Computed values

According to DFT (r2SCAN), a sheet of BP (space group P63/mmc) (1 layer) has a calculated band gap of 1.1 eV. As measured, bulk BP (zinc blende, F-43m) has a band gap of 2.0 eV. According to MACE-MPA-0 (machine-learned potential), AlInO3 (space group No. 194) has a formation energy of -2.4 eV per atom. According to DFT (PBEsol), Ta substituting for W in W2Mo (space group I4/mmm) (1 in 18) has a density of states within about 0.4 eV of the Fermi level of 0.539 states/eV per atom. At the DFT (PBEsol) level, O_N in willemite-II Si3N4 (on 1 of 16 sublattice sites) (remark: doubtful) shows a net spin moment of the cell of 0.000 μB and a largest spin moment on one atom of 0.000 μB. According to DFT (PBE), wurtzite AlSb has a lattice constant a of 4.394 Å, a lattice constant c of 7.233 Å, a density of 4.084 g/cm³, a mean distance to the nearest neighbour of 2.695 Å and a shortest distance between two atoms of 2.695 Å. Experiment gives AlSb (F-43m) a density of 4.26 g/cm³ (300 K). According to DFT (PBEsol), the (100) surface of Hf2Mo2CN (space group Cmmm) (7.0 Å film) has a density of states within about 0.2 eV of the Fermi level of 0.931 states/eV per atom. According to PBE0@PBE, neutral V_Si (site 2 of 2) in ordered Ge0.25Si0.75O2 (space group No. 5) (24-atom supercell) (remark: doubtful) has a calculated widest gap near the Fermi level of 3.188 eV. At the DFT (r2SCAN) level, ordered CdS0.4Se0.2Te0.4 (space group No. 8) shows a lattice constant a of 7.589 Å, a lattice constant b of 4.382 Å and a lattice constant c of 18.12 Å.